DFT results

H interstitial in low-density amorphous InGaZnO$_4$ (4.75 g/cm³) (averaged over sites) was studied in HISS (remark: a learned potential made the glass; not checked against measurements; in r2SCAN it would probably ionise first at some sites), where its lowest single-hop barrier (charge -1, H moves among the metals) equals 0.76 eV.